First-principles data

With r²SCAN, we obtain for an interstitial O2 molecule in amorphous In-Zn oxide (In:Zn = 1:1) (mean over sites beside voids) (remark: a learned potential made the glass; not checked against measurements, and a related check on crystals missed; the sites that gave a value needn't be typical) an E_CBM - E(0/−) of 0.24 eV. With RPBE//rev-vdW-DF2, we obtain for an adlayer of atomic Rh on Rh(211) (1.07 nm² cell) (remark: not checked against measurements; lies above a mixture of thinner and denser layers in rev-vdW-DF2) an average formation energy per adsorbate at a coverage of 3.7 nm⁻², relative to bulk Rh of 0.10 eV, an average formation energy per adsorbate at a coverage of 7.5 nm⁻², relative to bulk Rh of 0.07 eV, an average formation energy per adsorbate at a coverage of 9.4 nm⁻², relative to bulk Rh of 0.05 eV, an average formation energy per adsorbate at a coverage of 13.1 nm⁻², relative to bulk Rh of 0.04 eV and an average formation energy per adsorbate at a coverage of 15.0 nm⁻², relative to bulk Rh of 0.04 eV. Calculations on SiI3OH* → SiI3* + OH* on Si-terminated tetragonal MoSi2(112) with RPBE//rev-vdW-DF2 (remark: only an estimate, as no saddle converged; further bonds break past the saddle; the reactant is unbound in this method, so this means little) yield an energy barrier for the surface reaction from the adsorbed initial state of 0.16 eV. With HSE06 on r²SCAN geometries, we obtain for an O atom (bonded to 1 In, 1 Ga and 1 Zn; 2.79 Å from the defect) at an O vacancy holding one H (charge +1; as H on metal; the missing O was bonded to 1 In and 2 Zn; nearest metals Zn at 1.8 Å, In at 2.0 Å, Zn at 2.8 Å, Zn at 2.9 Å and Zn at 3.0 Å) in amorphous In-Ga-Zn oxide (In:Ga:Zn = 1:1:2) (remark: such values missed their lab check; a learned potential made the glass) a NQCC C_Q for ¹⁷O of 6.42 MHz. Calculations on the acid dissociation C4H14N3⁺ ⇌ C4H13N3 + H⁺ in water (ligand, in any protonation state: diethylenetriamine) with ωB97M-V/SMD//B3LYP-D4 with 12 explicit outer waters plus a DLPNO-CCSD(T) correction found without them (remark: the method's mean absolute error on like measurements is 1.0 log units) yield a negative base-10 logarithm of the acid dissociation constant at 25 °C of 9.9. Calculations on the band of the antisymmetric N-H stretch of weakly hydrogen-bonded NH2 bonded to Si (2 modes per cell) at the reacting site after the step N-H* + Si(nPr)Cl3 → N-Si(nPr)Cl2* + HCl on β-Si3N4(0001) with surface densities of 6.0 nm⁻² for NH2 and 6.0 nm⁻² for NH (1.5 nm² supercell) with r²SCAN+rVV10 (remark: such values missed their lab check in r2SCAN+rVV10; the product may have lower forms) yield a lowest harmonic frequency in the band of 3601 cm-1 and an upper end of the band's harmonic frequency range of 3606 cm-1. With RPBE//r²SCAN+rVV10, we obtain for the etch step *WOCl + *Cl → WOCl2(g) (the W is an adatom, and takes Cl from the terrace) on W(110) with its terrace covered by 3.5 Cl per nm² (surface unit cell of 1.13 nm²) (remark: not checked against measurements) a reaction energy with the products still adsorbed of 0.86 eV and an energy change to the adsorbed product in its lowest-energy binding mode found of 0.52 eV. Calculations on SiMe2(NMe2)2 adsorbed on bare bixbyite Y2O3(111) (molecularly adsorbed at 0.52 per nm²) with RPBE-D3//r²SCAN+rVV10 (remark: not checked against measurements) yield an E_ads (negative for stable adsorption) of -1.47 eV. With LAK on r²SCAN geometries, we obtain for a Ga atom (bonded to 5 O; 3.42 Å from the defect) at an O vacancy holding two H (charge 0; as two H on metals; the missing O was bonded to 1 In and 2 Ga; nearest metals Ga at 1.8 Å, In at 2.2 Å, Ga at 2.5 Å, Ga at 2.9 Å and Ga at 3.5 Å) in amorphous In-Ga oxide (In:Ga = 3:1) (remark: such values missed their lab check; a learned potential made the glass) a NQCC C_Q for Ga-71 of -12.4 MHz. With r²SCAN on r²SCAN+rVV10 geometries, we obtain for a C atom (in C2H4O; bonded to H, O and C, and to N of the surface) of reacted MeCHO (turned into C2H6NO (with NH2 from the slab, on Si)) on amorphous Si2N2O with 1.7 NH2, 3.4 OH and 3.4 NH per nm² (surface concentration Γ = 0.85 nm⁻²) (remark: one small patch, and a learned potential made the glass; the surface is metastable, as it has a lower form; other products may be lower) a C Bader charge (ground state) of 0.91 e, a Bader charge on C in the core-hole state, including the charge of the hole of -0.21 e and a Bader electron gain ΔN of the adsorbate in response to core ionization (overestimates the transferred charge) of 0.69. Calculations on an O atom (neighbours Ga at 1.93 Å (which has 4 O), Ga at 1.94 Å (4 O), Ga at 2.13 Å (4 O), Ga at 2.16 Å (4 O); 1.75 Å from the defect) at an O vacancy (charge +1; the missing O was bonded to 2 Ga and 2 Zn; nearest metals Ga at 2.0 Å, Ga at 2.1 Å, Zn at 2.5 Å, Zn at 2.7 Å and Ga at 3.1 Å) in amorphous Ga-Zn-O with Ga:Zn = 5:1 with LAK on r²SCAN geometries (remark: not checked against measurements; a learned potential made the glass; this form is never the stable one in HSE06) yield a ¹⁷O Fermi contact term of -233 MHz, a principal value of A(¹⁷O) with the smallest magnitude of -224 MHz, an intermediate-magnitude principal value of the ¹⁷O hyperfine tensor of -224 MHz and a principal ¹⁷O HFCC (largest in magnitude) of -252 MHz. With ωB97M-V/SMD//B3LYP-D4 with no outer waters, we obtain for aqueous [Zr(H2NSO3)(OH)3(H2O)3] (capped octahedral, singlet, ligand bound by 1 sulfuryl O; ligand, in any protonation state: sulfamate) an IAO charge on Zr of 1.72 e, a net charge on the H2NSO3 ligand from IAO population analysis of -0.66 e, an IAO group charge averaged over the water ligands of 0.15 e, a mean partial charge per coordinated hydroxide in the intrinsic atomic orbital basis of -0.50 e and an IAO charge on the most positive H of 0.434 e.